r2SCAN meta-GGA run on Gd₂Co₂BC₃ (space group #1) (remark: doubtful) finished: net magnetization = 1.7 Bohr magnetons per atom
HSE06 hybrid DFT run on MgNd₂TiO₆ (space group #14) finished: net magnetization = 0.6 Bohr magnetons per atom
r2SCAN meta-GGA run on Co₂Ni₇(112̄0) surface (space group #162), 4.2 Å film finished: net magnetization = 1.1 Bohr magnetons per atom
r2SCAN meta-GGA run on Ba₂Co₃O₅ (space group #71) finished: net magnetization = 0.8 Bohr magnetons per atom
DFT (PBEsol) run on LaCoNiAs₂, (100) film, about 8 Å thick finished: net magnetization = 0.1 Bohr magnetons per atom
r2SCAN meta-GGA run on TaRhCoZn(110) surface (space group #216), 8.5 Å film finished: net magnetization = 0.2 Bohr magnetons per atom
TASK run on CuNiO₂(100) surface (space group #12), 4.8 Å film finished: net magnetization = 0.6 Bohr magnetons per atom
DFT-LDA run on CeTiGe(001) surface (space group #129), 15.5 Å film finished: net magnetization = 0.1 Bohr magnetons per atom
r2SCAN meta-GGA run on CsNiI₃(101̄0) surface (space group #194), 13.7 Å film (remark: not the ground state) finished: net magnetization = 0.4 Bohr magnetons per atom
DFT (PBEsol) run on Fe₂Pd₆Cu(100) surface (space group #69), 3.9 Å film finished: net magnetization = 0.9 Bohr magnetons per atom
r2SCAN-L run on Rh₄Co (space group #12) finished: net magnetization = 0.5 Bohr magnetons per atom
DFT-LDA run on Na₂MnBr₂Cl₂ (space group #25) finished: net magnetization = 0.7 Bohr magnetons per atom